Task: estimate the RPBE//rev-vdW-DF2 result for the SiH3SiH2 adsorbate on the Mo(110) slab with a pre-existing adlayer of 2.3 Cp rings/nm² (1.75 nm² cell) (remark: the same calculation in rev-vdW-DF2 missed its lab check on clean surfaces; an adsorbate has partly split; an adsorbed state may be short-lived).
Answer: energy of formation from SiH4(g) and H2(g) -2.09 eV

Q: What does r2SCAN meta-GGA give for a Ge vacancy near the interface of pseudomorphic Si on Si0.75Ge0.25(001) (7.5 Å into the Si0.75Ge0.25 from interface 1, at a site bonded to 2 Ge + 2 Si, Fermi level at the VBM of Si0.75Ge0.25, against Ge) (remark: one site in one model; a nearby site is lower; a lower state of another sort isn't counted; not checked against measurements)?
A: The E_f (q = -2) is 4.24 eV.

Q: What does rev-vdW-DF2 give for CHCCCHCO on Ir(100) (remark: this method missed its lab check)?
A: The formation energy referenced to gas-phase CH4, H2O and H2 is 5.41 eV.

Task: estimate the rev-vdW-DF2 result for H* on EtCp-precovered Rh(211) (1.7 EtCp/nm²) (1.78 nm² cell) (remark: this method missed its lab check on clean surfaces).
Answer: formation energy relative to H2(g) -0.50 eV

Q: What does optB88-vdW//rev-vdW-DF2 give for SiHI2 on Si-terminated tetragonal WSi2(112) in the presence of preadsorbed iodine (5.6 × 10¹⁴ atoms/cm²) (1.24 nm² cell) (remark: the same calculation in rev-vdW-DF2 missed its lab check on clean surfaces; the surface itself rearranges; the layer rearranges into a higher form than its reference, and a lower one may exist; the layer has a lower arrangement that the search missed; may include a further rebuilding of the surface)?
A: The formation energy referenced to gas-phase HI, SiH4 and H2 is -1.36 eV.

Task: estimate the r2SCAN+rVV10 result for a vacancy on a W site near the interface of amorphous HfO2 on monolayer WS2 (3.1 Å into the monolayer WS2 from interface 2, at a site bonded to 6 S, Fermi level at the VBM of monolayer WS2, against bcc W) (remark: one site in one model; not checked against measurements).
Answer: E_f (q = 0) 6.85 eV

Task: estimate the r2SCAN+rVV10//rev-vdW-DF2 result for Mo(C6H6) adsorbed on Mo/Si-terminated tetragonal MoSi2(110) (remark: the same calculation in rev-vdW-DF2 missed its lab check).
Answer: ΔE_f (vs. Mo(s), CH4(g), H2(g)) 6.57 eV

Q: What does r2SCAN+rVV10//rev-vdW-DF2 give for adsorbed C2H5 on Ru(0001) bearing 0.6 preadsorbed 4-isopropyltoluene (p-cymene) molecules per nm² (1.59 nm² cell, cymene: p-cymene) (remark: the same calculation in rev-vdW-DF2 missed its lab check on clean surfaces)?
A: The energy of formation from CH4(g) and H2(g) is 0.82 eV.

Task: estimate the optB88-vdW//rev-vdW-DF2 result for CH3NCH2CH(CH3)O adsorbate on Al/Cu-terminated θ-phase CuAl2(101) (remark: the same calculation in rev-vdW-DF2 missed its lab check).
Answer: formation energy (gas-phase reference states: CH4, NH3, H2O, H2) 1.55 eV

Task: estimate the HSE06 hybrid DFT result for near-interface O interstitial in the o-Hf0.5Zr0.5O2(100)/a-SiO2 stack (4.4 Å into the amorphous SiO2 from interface 1, bonded to 2 Si at charge 0, bonded to 2 Si at charge -2, Fermi level at the VBM of orthorhombic Hf0.5Zr0.5O2, against O2 molecules) (remark: one site in one model; the defect moves or rebonds away from this site; not converged with the cell's size; its depth differs with its charge; not checked against measurements).
Answer: E_f (q = -2) 8.70 eV

Task: estimate the r2SCAN meta-GGA result for interstitial H near the GeO2/Ge(001) interface (0.1 Å into the Ge from interface 2, bonded to 1 O at charge +1, bonded to 1 O at charge -1, Fermi level at the VBM of Ge, against H2 molecules) (remark: one site in one model; not checked against measurements).
Answer: E_f (q = +1) 0.17 eV

Q: What does RPBE//rev-vdW-DF2 give for CoCl adsorbed on Si-terminated CoSi2(111) precovered with 5.4 Co per nm² (1.12 nm² cell) (remark: the same calculation in rev-vdW-DF2 missed its lab check on clean surfaces)?
A: The ΔE_f (vs. Co(s), HCl(g), H2(g)) is -0.94 eV and the shift in adsorption energy vs. the clean surface (positive if weaker) is 0.01 eV.

Q: What does HSE06 hybrid DFT give for an interface-adjacent O interstitial in the SiO2/GaN(1-100) heterostructure (0.6 Å into the amorphous SiO2 from interface 1, bonded to 2 Si at charge 0, Fermi level at the VBM of GaN, against O2 molecules) (remark: one site in one model; the defect moves or rebonds away from this site; not checked against measurements)?
A: The E_f (q = 0) is -1.37 eV.

Task: estimate the r2SCAN+rVV10//rev-vdW-DF2 result for Al(CH3CH(CH2)CH3)I adsorbed on Al-terminated D023-ZrAl3(110) (remark: the same calculation in rev-vdW-DF2 missed its lab check).
Answer: formation energy (reference phases: Al(s), CH4(g), HI(g), H2(g)) 0.29 eV

Q: What does r2SCAN meta-GGA give for interstitial O near the interface of amorphous Al2O3 on amorphous InGa3Zn2O8 (1.9 Å into the amorphous InGa3Zn2O8 from interface 1, bonded to 2 Ga + 1 Zn at charge +1, bonded to 1 Ga + 1 In + 1 Zn at charge -2, Fermi level at the VBM of amorphous InGa3Zn2O8, against O2 molecules) (remark: one site in one model; includes a wider rearrangement of the stack; the defect moves or rebonds away from this site; not converged with the cell's size; not checked against measurements)?
A: The E_f (q = -2) is 2.53 eV.

Q: What does HISS give for oxygen vacancy near the interface of silicon (001) with HfSiO4 (2.7 Å into the amorphous HfSiO4 from interface 1, the upper (001) face of Si against HfSiO4, at a site bonded to 2 Hf + 1 Si, Fermi level at the VBM of Si, against O2 molecules) (remark: one site in one model; not checked against measurements)?
A: The E_f (q = 0) is 6.83 eV.